tetragonal CePt$_3$B (space group #99); r2SCAN; B-site V$_{zz}$ -0.60 ×10²¹ V/m²; η$_Q$(B) 0.00; B quadrupolar coupling constant C$_Q$ (absolute value) 0.588 MHz; highest B NQR frequency 0.294 MHz